Calculations on tetragonal LaCr$_{2}$C$_{2}$ [I4/mmm, no. 139] with r²SCAN + SOC yield a local orbital moment on Cr for spin quantisation along the c axis of -0.012 Bohr magnetons and a Cr orbital moment for magnetization along the a axis of -0.012 Bohr magnetons.